crystal & space group & case & theory & remark & ¹⁷⁷Hf principal hyperfine coupling constant (smallest in magnitude) [MHz] & ¹⁷⁷Hf principal hyperfine coupling constant (middle by magnitude) [MHz] & hafnium-177 hyperfine interaction tensor eigenvalue farthest from zero [MHz] \\
\hline
monoclinic HfO₂ & P2₁/c, no. 14 & lithium interstitial (Liᵢ), charge 0, spin 1/2, about C1 symmetry, nucleus: Hf with 7 O at 2.03 to 2.25 Å, 3.65 Å from the atom with the most spin & HSE06 hybrid DFT & hardly checked against measurements for such a metal; this charge is never the stable one; the orbital term is left out, and may be large; the isotropic part lacks core polarization & 8.90 & 9.74 & 10.1 \\